Task: estimate the r²SCAN+rVV10 result for C$_{18}$H$_{12}$FNO$_{3}$ in P-1.
Answer: distance between the nearest carbon and hydrogen atoms 1.08 Å, distance between the nearest carbon and oxygen atoms 1.22 Å, smallest carbon–carbon separation d$_{min}$ 1.36 Å, distance between the nearest carbon and fluorine atoms 1.36 Å and distance between the nearest carbon and nitrogen atoms 1.41 Å

Task: estimate the r2SCAN meta-GGA result for tetragonal Nb$_{5}$Ge$_{3}$.
Answer: smallest germanium–germanium separation d$_{min}$ 2.54 Å and distance between the nearest niobium and germanium atoms 2.60 Å